PBEsol predicts that AgTlTe in P-6m2 has a theoretical E_gap of 0.0 eV.
r²SCAN+D3(BJ) gives Cs3KRb2Au3I3 in Cm a frequency of the lowest Γ-point optical mode (negative values denote imaginary frequencies) of 27.87 cm^-1, a mean clamped-ion dielectric constant of 3.175 and a direction-averaged n(0) of 1.782.
r²SCAN+SOC predicts that Ag3Al5 in Amm2 has a ΔHf of 0.0 eV/atom.
rVV10 gives Fr4ZnAs2 in R-3m a frequency of the lowest Γ-point optical mode (negative values denote imaginary frequencies) of 23.61 cm^-1.
r²SCAN+SOC gives ScTi2N in Cmmm a density of states within about 0.2 eV of the Fermi energy of 0.830 states/eV per atom and an average vF of 2.665 10⁵ m/s.
r²SCANh gives B3As2Sb in Imm2 (+2.4% biaxial strain in the (010) plane) a theoretical E_gap of 1.6 eV.
r2SCAN predicts that scandium digermanide in Cmcm (under biaxial strain of -1% in the (001) plane) has an atomic volume of 18 Å³/atom.
PBEsol predicts that Hf2NbN3 in Immm has a ΔHf of -1.7 eV/atom.